Computed values

When Sc5Si3 on Si(110) is calculated with r²SCAN, the interface energy is 0.72 J/m².

When the AlN(000-1)–ZrOs2 interface is calculated with r²SCAN, the interface energy is 2.00 J/m².

We ran r²SCAN on the InGaAs2(001)–PdSi interface and found that its interface energy is 0.77 J/m².

When the Si(001)–RhO2 interface is calculated with r²SCAN, the interface energy is -6.51 J/m².